First-principles data

We ran r2SCAN+rVV10 on the band of the Si-O stretch of O bonded to Ru and Si (mixed with the motion of the slab's own bonds; one mode per cell) at the reacting site after the step O-H* + Ru(EtCp)(dmpd) → O-Ru(dmpd)* + EtCpH (dmpd = 2,4-dimethylpentadienyl) on α-cristobalite SiO2(101) with 4.9 single silanols per nm² (1.6 nm² cell) (remark: the product may have lower forms) and found that its average interatomic distance in the bonds that stretch is 1.581 Å, its Cartesian spring constant between the bonded atoms along the internuclear axis is 31.9 eV/Å² and its proportion of the band due to the named motion is 60 %. When an In atom (neighbours O at 2.03, 2.06, 2.11 and 2.13 Å; nearest metal Zn at 3.09 Å; 7.7 Å from the defect) at an O vacancy holding one H (charge 0; as H on metal; the missing O was bonded to 1 In and 2 Ga; nearest metals Ga at 1.7 Å, Ga at 1.7 Å, Zn at 2.9 Å, In at 3.4 Å and Zn at 3.5 Å) in amorphous InGaZnO4 (cooled at 270 K/ps) is calculated with HSE06 on r2SCAN geometries (remark: not checked against measurements; a learned potential made the glass; this method's Ga and In couplings were 30 to 70% too small in two measured radicals; the isotropic part lacks core polarization; this form is never the stable one in HSE06), the isotropic hyperfine constant A_iso of ¹¹⁵In is 83.0 MHz, the principal hyperfine parameter Aii of ¹¹⁵In (smallest in magnitude) is 80.0 MHz, the ¹¹⁵In hyperfine coupling tensor principal component (intermediate in magnitude) is 80.0 MHz and the largest-magnitude eigenvalue of the In-115 hyperfine matrix is 89.0 MHz. We ran transition-state theory on r2SCAN+rVV10 on one HF molecule in GeO2 glass (remark: not checked against measurements; a learned potential made the glass; may hold only below about 10^1 Pa; uncertain by an order of magnitude or more; a real film may be far more permeable; in some cells a lower path may be missing, or the gas reacts beyond the saddle, or one of the path's saddles is unconfirmed, so the barrier may be too low) and found that its decadic logarithm of the gas permeability coefficient in mol/(m s Pa), low-concentration limit, 25 °C, median of 5 model cells is -12.5. When a Zn atom (bonded to 4 O; 2.30 Å from the defect) at interstitial H (charge +1; as a hydroxyl; nearest metals Zn at 2.3 Å, Zn at 2.3 Å, Zn at 2.5 Å, Zn at 2.6 Å and Zn at 2.6 Å) in amorphous gallium zinc oxide with an atomic Ga:Zn ratio of 1:5 is calculated with HSE06 on r2SCAN geometries (remark: such values missed their lab check; a learned potential made the glass), the ⁶⁷Zn quadrupolar coupling constant C_Q is 28.1 MHz. We ran TASK on r2SCAN geometries on Mn-substituted 4H-SiC (P63mc, 2.78% of Si atoms replaced, dopant density 1.3×10²¹ cm⁻³) (neutral dopant in a periodic supercell, quasi-cubic site with 4 C neighbors, undoped r2SCAN lattice parameters, 3m site symmetry, without SOC) (remark: not checked against measurements; another form is close in energy, and other methods may prefer it) and found that its calculated centroid of the lowest majority-spin in-gap impurity band above the VBM is 1.06 eV, its calculated bottom of the lowest majority-spin impurity band in the gap, above the valence band edge is 0.77 eV, its calculated E_top − E_VBM of the lowest majority-spin in-gap impurity band is 1.53 eV, its occupancy of the lowest majority-spin impurity band in the band gap is 85 %, its fraction on Mn of the lowest majority-spin impurity band in the gap is 48 % and its Mn-neighbor share of the lowest majority-spin in-gap impurity band is 27 %. When the reaction Pt(CH3)2(CO)2* + O* → Pt(CH3)2(CO)* + CO2* on the Pt(111) surface is calculated with RPBE//rev-vdW-DF2 (remark: this method puts whole depositions too far uphill), the energy change of the surface reaction, each species adsorbed on its own is -1.04 eV. We ran harmonic transition-state theory on optB88-vdW//rev-vdW-DF2 on the reaction SiH4* → SiH3* + H* on Si-terminated NbSi2(10-12) precovered with 7.8 CH3O per nm² (1.53 nm² cell) (remark: the same calculation in rev-vdW-DF2 missed its lab check on clean surfaces' barriers; the surface itself rearranges; an adsorbed state may be short-lived; it may split as it lands; the layer rearranges into a higher form than its reference, and a lower one may exist; no saddle was found on the path) and found that its decadic logarithm of the forward rate coefficient in s⁻¹ at 200 °C is 2.0, its decadic logarithm of the forward rate coefficient in s⁻¹ at 300 °C is 3.3 and its decadic logarithm of the forward rate coefficient in s⁻¹ at 400 °C is 4.3. We ran r2SCAN+rVV10 on the reaction O-Sn(iPr)(NMe2)2* + H2O → O-Sn(iPr)(NMe2)(OH)* + HNMe2 (co-reactant's ligand exchange; following O-H* + Sn(iPr)(NMe2)3 → O-Sn(iPr)(NMe2)2* + HNMe2; the grafted Sn is bonded to one O and two OH of the surface) on hydroxylated β-Ga2O3(010), with 5.8 terminal OH and 5.8 bridging OH per nm² (1.37 nm² cell) (remark: the reference surface relaxed to a lower form) and found that its d(Sn–O) at the TS (bond formed) is 2.16 Å, its d(H–O) at the TS (bond formed) is 1.20 Å, its d(H–N) at the TS (bond formed) is 1.69 Å, its R(O-H) in the transition-state geometry, shorter of the two bonds broken is 1.01 Å, its transition-state interatomic distance of the O–H bond broken in the reaction, larger of two values is 1.22 Å and its transition-state interatomic distance of the Sn–N bond broken in the reaction is 2.10 Å. We ran r2SCAN on HSE06 geometries on the N–B complex (N_{i}–B_{Al}) in aluminum nitride (charge +2, spin 1/2, about Cs symmetry, nucleus: Al with 4 N at 1.85 to 1.94 Å, 2.74 Å from the atom with the most spin, mean of 2 alike) and found that its ²⁷Al quadrupolar coupling constant is 8.23 MHz and its atomic spin population (Voronoi partitioning) is 0.018 electrons. When an In atom (neighbours O at 2.10, 2.12, 2.13, 2.13 and 2.20 Å; nearest metal Ga at 2.95 Å; 2.36 Å from the defect) at an O vacancy (charge +2; the missing O was bonded to 1 In and 2 Ga; nearest metals Ga at 1.9 Å, Ga at 2.1 Å, In at 2.4 Å, In at 3.4 Å and In at 3.6 Å) in amorphous In-Ga oxide (In:Ga = 1:1) is calculated with HSE06 on r2SCAN geometries (remark: such values missed their lab check, which had only other elements; a learned potential made the glass; the sign means little, as η is near 1), the ¹¹⁵In nuclear quadrupole coupling constant (C_Q) is 217 MHz and the asymmetry ηQ of the quadrupole coupling tensor is 0.95. We ran HSE06 ΔSCF on r2SCAN geometries on the vacancy–Al complex (V_{C}–Al_{C}) in diamond (carbon) (charge +1, atom: C with 4 C at 1.51 to 1.55 Å, 2.7 Å from the defect) (remark: such values missed their lab check; one k-point can split like atoms by about 0.3 eV; less sure, as charge may have moved towards the hole) and found that its ΔBE(C 1s) vs. defect-free bulk is 0.58 eV. We ran HSE06 (partly with r2SCAN force constants) + T-matrix and Boltzmann transport on N at an interstitial site (N_{i}) in zinc-blende boron phosphide (space group F-43m, cubic) (defect charge -1, carrier-phonon scattering not included) (remark: the same calculation in r2SCAN missed its lab check on dopants that give free carriers; may not be converged in the phonon mesh; from a small supercell, whose images affect the defect strongly; rough, as an atom is too loosely held to be harmonic) and found that its defect concentration nd that lowers κL by 10% at 300 K is 7e+18 cm⁻³ and its defect concentration nd that lowers κL by 50% at 300 K is 1.1e+20 cm⁻³. When MoO2I2(ads) → MoO2I(ads) + I(ads) on Mo(321) at an I precoverage of 5.4 nm⁻² (lateral cell area: 1.11 nm²) is calculated with rev-vdW-DF2 (remark: this method missed its lab check on clean surfaces' barriers; the saddle has no imaginary mode on a rigid slab; the layer rearranges into a higher form than its reference, and a lower one may exist), the ETS relative to the gas-phase reactant is -2.66 eV and the ΔETS relative to the clean surface (gas-phase reference for both) is 4.21 eV. When the gas-phase dissociation TiCl4(py) → TiCl3(py) + Cl (py: pyridine) is calculated with r2SCAN-D4//ωB97X-D3(BJ) (remark: not checked against measurements), the bond dissociation energy D_0 is 3.44 eV. When the gas-phase abstraction Sc(MeCp)3 + CH3 → Sc(cyclo[C(CH2)CHCHCHCH])(MeCp)2 + CH4 is calculated with transition-state theory with Eckart tunneling on ωB97M-V//ωB97X-D3(BJ) (remark: not checked against measurements), the common logarithm of the high-pressure limiting rate coefficient in cm³ molecule⁻¹ s⁻¹ at 100 °C is -18.1, the common logarithm of the high-pressure limiting rate coefficient in cm³ molecule⁻¹ s⁻¹ at 200 °C is -17.2, the common logarithm of the high-pressure limiting rate coefficient in cm³ molecule⁻¹ s⁻¹ at 300 °C is -16.6 and the common logarithm of the high-pressure limiting rate coefficient in cm³ molecule⁻¹ s⁻¹ at 400 °C is -16.0. We ran unimolecular rate theory on ωB97M(2)//PBE0-D3(BJ) on gaseous Ru(PF3)5 (10 Pa in a N2 background of 100 Pa) (remark: the same calculation in ωB97M-V missed its lab check on main-group rates) and found that its log10 of the upper limit to the total single-step unimolecular decomposition rate in s⁻¹ at 200 °C is -1.2 and its log10 of the upper limit to the total single-step unimolecular decomposition rate in s⁻¹ at 300 °C is 2.5. When a ZrSe2-supported ZrSSe layer (Se-Zr-S upward) in AbC AcB registry (bottom-up stacking notation, uppercase anions, strained into a commensurate 1×1 cell) is calculated with HSE06 on r2SCAN+rVV10 geometries (remark: not checked against measurements), the calculated band gap is 1.1 eV. When H trapped at a vacancy of Si in CoSi (space group P213) (H next to 3 Co) is calculated with DFT-r2SCAN (remark: not checked against measurements), the vacancy trapping energy of interstitial hydrogen neglecting zero-point energy (positive when trapping is favorable) is 1.39 eV and the E_bind(H_i–vacancy) incl. ZPE (attraction positive) is 1.41 eV. We ran RPBE on r2SCAN+rVV10 geometries on the MoN(0001)/w-Al0.86B0.14N(0001)/MoN(0001) junction in short circuit with N termination of both electrodes (t = 8 cation layers, ordered zigzag chains of minority cations, MoN (NiAs type) strained to film, monodomain, abrupt interfaces) (remark: the same calculation in HSE06 missed its lab check; the electrode is strained by up to 6.4%; an electrode reconstructed; sensitive to spin) and found that its electron injection barrier at the electrode from which the polarization points away is 3.89 eV, its electron SBH at the interface on the head side of the polarization vector is 2.50 eV, its Schottky barrier for holes ΦBp (P away from the contact) is 0.51 eV and its p-type Schottky barrier with polarisation pointing towards the interface is 1.90 eV. When the reaction Cu(acac)2 → Cu(acac)* + acac* (dissociative adsorption) on Cu(111) surface, no adsorbates or surface termination groups (lateral cell area of 0.88 nm²) is calculated with r2SCAN+rVV10 (remark: crowded by its periodic images), the change in activation energy on including ZPE, with the adsorbed state as the initial state is 0.00 eV and the zero-point energy correction to the transition-state energy relative to the separated reactants is -0.05 eV. When the band of the rock of CH3 bonded to C (mixed with the skeletal bend at N bonded to two C and Hf; skeletal bend at Hf bonded to Ge and three N; the 3rd highest in wavenumber of 3 such; 2 modes per cell) at the reacting site after the step Ge-H* + Hf(NEtMe)4 → Ge-Hf(NEtMe)3* + HNEtMe on Ge(100)-(2×1), with one H on each dimer atom (1.3 nm² cell) is calculated with rev-vdW-DF2 (remark: not checked against measurements; the product may have lower forms), the surface-normal component of the infrared intensity per cell is 1.3 km/mol. When an O atom (bonded to 2 Ga and 1 Zn; 3.47 Å from the defect) at interstitial H (charge -1; as a hydroxyl; nearest metals Ga at 2.4 Å, Zn at 2.4 Å, In at 2.7 Å, Ga at 3.0 Å and Ga at 3.0 Å) in a-In–Ga–Zn–O with cation ratio In:Ga:Zn = 1:3:2 is calculated with HSE06 on r2SCAN geometries (remark: such values missed their lab check; a learned potential made the glass; metals trap two of the electrons, and in HSE06 such forms are almost never as stable as charge +1), the C_Q (e²qQ/h) of ¹⁷O is 6.21 MHz. When the Na–F complex (Na_{Zn}–F_{O}) in zinc oxide (charge 0, Cs symmetry, local vibrational mode: the 2nd highest of 2, in a phonon gap) is calculated with DFT-r2SCAN (remark: its lab check passed, but had no case like this), the ω_harm is 290 cm^-1. When a Hf atom (bonded to 7 O at 2.01 to 2.39 Å; 2.3 Å from the defect's centre; 2.0 Å into the amorphous HfO2 from the SiO2/HfO2 interface nearest the channel's upper face) at an O vacancy (charge +2; 3.5 Å into the amorphous HfO2 from the SiO2/HfO2 interface nearest the channel's upper face) in a stack of HfO2/SiO2 on Si(001) is calculated with HSE06 ΔSCF (remark: atoms' shifts narrowly missed their lab check; one small model of the interface; atoms move off their sites; the defect has rebonded away from its first site; a final state kept from drawing electrons into an empty level; the frozen core made Hf's shifts 21% too large in test molecules), the core-level shift (CLS) of Hf 4f from its mean binding energy inside the pristine (defect-free) amorphous HfO2 is 0.59 eV. We ran DFT-r2SCAN on platinum dialuminide (space group Fm-3m, cubic) (CaF2 prototype, tensile axis ∥ [111], constant hydrostatic P = 4 GPa, other σij relaxed, σ = ε = 0 under pressure alone) and found that its lateral strain ε_lat normal to the plane containing the load axis and [1-10] at 1% longitudinal tensile strain is -0.4 %, its lateral strain ε_lat normal to the plane containing the load axis and [1-10] at 2.5% longitudinal tensile strain is -0.9 %, its lateral strain ε_lat normal to the plane containing the load axis and [1-10] at 5% longitudinal tensile strain is -1.8 %, its lateral strain ε_lat normal to the plane containing the load axis and [1-10] at 7.5% longitudinal tensile strain is -2.7 %, its lateral strain ε_lat normal to the plane containing the load axis and [1-10] at 10% longitudinal tensile strain is -3.6 % and its lateral strain ε_lat normal to the plane containing the load axis and [1-10] at 12.5% longitudinal tensile strain is -4.5 %. We ran LAK on r2SCAN geometries on a Ga atom (with a share of the trapped electrons; neighbours O at 1.91, 2.01, 2.09 and 2.29 Å; nearest metal Ga at 2.92 Å; 1.55 Å from the defect) at an O vacancy (charge 0; the missing O was bonded to 2 In and 2 Ga; nearest metals Ga at 1.6 Å, In at 2.1 Å, Ga at 2.2 Å, In at 2.4 Å and Ga at 3.4 Å) in amorphous indium gallium oxide with an atomic In:Ga ratio of 2:1 (remark: such values missed their lab check; a learned potential made the glass; the structure isn't a minimum in HSE06) and found that its C_Q(⁷¹Ga) is 21.8 MHz and its asymmetry ηQ of the quadrupole coupling tensor is 0.65. We ran ωB97M-V//ωB97X-D3(BJ) on the gas-phase oxidative addition Ir(C2H4)Cp + Cl2 → Ir(C2H4)CpCl2 (remark: this method missed its lab check on transition metals' reaction enthalpies) and found that its H(products) − H(reactants) at 298 K is -362.6 kJ/mol, its molar Gibbs energy change on reaction at 100 °C and a pressure of 1 bar is -303.7 kJ/mol, its molar Gibbs energy change on reaction at 200 °C and a pressure of 1 bar is -288.0 kJ/mol, its molar Gibbs energy change on reaction at 300 °C and a pressure of 1 bar is -272.4 kJ/mol and its molar Gibbs energy change on reaction at 400 °C and a pressure of 1 bar is -257.0 kJ/mol. When the reaction of SiHF2-SiH3 (a silicon cluster model) with H3O⁺ in water that hydrolyzes the Si–Si bond (3 added explicit waters, c(etchant) = 1 mol/L, along the associative path) is calculated with ωB97M-V/SMD//B3LYP-D4 (remark: this method missed its lab check; probably too high, as the hydronium must stay beside the bond), the electronic energy ΔE of the prereaction complex referenced to the free reactants is -23.9 kJ/mol, the electronic energy of the first saddle point (Si–O bond making with H transfer) relative to the separated-reactant asymptote is 38.7 kJ/mol, the ΔE_elec of the intermediate (adduct) vs. separated reactants is 2.6 kJ/mol, the Eel(TS2) − Eel(separated reactants) for Si-Si cleavage and H transfer is 81.4 kJ/mol and the electronic energy of the product complex relative to the isolated reactants is -128.4 kJ/mol. We ran r2SCAN+rVV10 on the band of the Mo-Cl stretch of Cl bonded to Mo (one mode per cell) at the reacting site before the step O-H* + O-MoO2Cl* → (O)2MoO2* + HCl (earlier: MoO2Cl2 binds at O-H and loses Cl as HCl) on hydroxylated (001)-oriented monoclinic HfO2 surface with 7.6 × 10¹⁴ bridging OH/cm² (A_cell = 1.1 nm²) and found that its average interatomic distance in the bonds that stretch is 2.374 Å and its Cartesian spring constant between the bonded atoms along the internuclear axis is 7.1 eV/Å². We ran DFT (LDA) on rock-salt MgO with 2 B for Mg and 2 N for O in 16 formula units (lowest arrangement found, stress-free, space group Cc, pseudocubic axes a ≤ b ≤ c) (remark: not checked against measurements; the rock-salt cell is probably only metastable) and found that its unit-cell edge length a is 4.168 Å, its cell parameter along the b axis is 4.187 Å, its cell parameter along the c axis is 4.189 Å, its Vf.u. is 18.28 Å3 and its largest cell-angle deviation Δθ_max from 90° is 0.7 °. When an In atom (bonded to 6 O; to 5 O without the defect; 2.63 Å from the defect) at interstitial H (charge -1; as a hydroxyl; nearest metals Zn at 2.3 Å, Zn at 2.3 Å, Zn at 2.6 Å, In at 2.6 Å and In at 2.6 Å) in amorphous In-Zn oxide (In:Zn = 1:5) is calculated with DFT-r2SCAN (remark: such values missed their lab check, which had only other elements; a learned potential made the glass; metals trap two of the electrons, and in HSE06 such forms are almost never as stable as charge +1), the ¹¹⁵In nuclear quadrupole coupling constant (C_Q) is 120 MHz and the asymmetry ηQ of the quadrupole coupling tensor is 0.66. We ran RPBE//rev-vdW-DF2 on the reaction HCOOH* → CHOH* + O* on Ru(10-15) precovered with 1.8 (EtCp) per nm² (1.69 nm² cell) (remark: the clean surface was searched harder than the layer; the clean surface's cell may differ in width) and found that its ΔETS relative to the clean surface (gas-phase reference for both) is 0.29 eV.